Computed values

rhombohedral InGaSe2 (R3m), 2D form, number of layers: 1 by r2SCAN meta-GGA (remark: doubtful) => valence band maximum below the vacuum level 6.36 eV
LaLuN2 (P4/mmm), (110) surface, 12.4 Å film by DFT (PBE) (remark: doubtful: the k-points may have missed a band edge, or a crossing of bands) => valence band maximum below the vacuum level 2.57 eV